Calculated properties

At the AMSET (on r2SCAN's bands) level, Ba2Cu2ZrS5 in C2/m shows an electron mobility in the photodiode of 18.9 cm²/Vs and a mobility μp of holes in the photodiode material of 15.6 cm²/Vs.
At the AMSET (on r2SCAN's bands) level, monoclinic silicon diselenide (SiSe2) in P2_1/c shows an electron mobility in the photodiode of 50.6 cm²/Vs and a mobility μp of holes in the photodiode material of 11.0 cm²/Vs.
According to AMSET (on r2SCAN's bands), monoclinic Zn2TeO5 in C2/c has an electron mobility in the photodiode of 99.9 cm²/Vs and a mobility μp of holes in the photodiode material of 3.0 cm²/Vs.
According to AMSET (on r2SCAN's bands), monoclinic Nb3SBr6Cl in Cm (wavelength: 355, thickness: 2000, diameter: 50, bias: 3, gap: HSE06, bands: semilocal) has an electron mobility in the photodiode of 3.8 cm²/Vs and a mobility μp of holes in the photodiode material of 1.4 cm²/Vs.
According to AMSET (on r2SCAN's bands), tetragonal Sc2Ra3O5I2 in I4/mmm has an electron mobility in the photodiode of 17.6 cm²/Vs and a mobility μp of holes in the photodiode material of 12.1 cm²/Vs.
At the a device simulation on DFT inputs level, monoclinic Bi4P6Se18 in P2_1/c (wavelength: 630, thickness: 600, diameter: 10, bias: 0.5, gap: HSE06, bands: semilocal, electron mobility: 10) (remark: with an input set by hand) shows an electron mobility in the photodiode of 10.0 cm²/Vs.
At the AMSET (on HSE06's bands) level, 2H-tungsten diselenide in P6_3/mmc shows an electron mobility in the photodiode of 2325.9 cm²/Vs and a mobility μp of holes in the photodiode material of 1170.3 cm²/Vs.
According to AMSET (on r2SCAN's bands), monoclinic HgCu3I3 in C2/m has an electron mobility in the photodiode of 55.7 cm²/Vs and a mobility μp of holes in the photodiode material of 12.8 cm²/Vs.
At the a device simulation on DFT inputs level, monoclinic hexaindium heptasulfide (In6S7) in P2_1/m (wavelength: 850, thickness: 600, diameter: 5, bias: 1.2, gap: HSE06, bands: hse06, electron mobility: 2300, hole mobility: 1200) (remark: with an input set by hand) shows an electron mobility in the photodiode of 2300.0 cm²/Vs and a mobility μp of holes in the photodiode material of 1200.0 cm²/Vs.
At the AMSET (on r2SCAN's bands) level, magnesium aluminate spinel in Fd-3m shows an electron mobility in the photodiode of 312.3 cm²/Vs and a mobility μp of holes in the photodiode material of 11.1 cm²/Vs.
At the AMSET (on HSE06's bands) level, orthorhombic Cd2MgSe3 in Imm2 shows an electron mobility in the photodiode of 233.0 cm²/Vs and a mobility μp of holes in the photodiode material of 18.2 cm²/Vs.
At the AMSET (on r2SCAN's bands) level, orthorhombic VZn2N3 in Cmc2_1 shows an electron mobility in the photodiode of 109.8 cm²/Vs and a mobility μp of holes in the photodiode material of 60.0 cm²/Vs.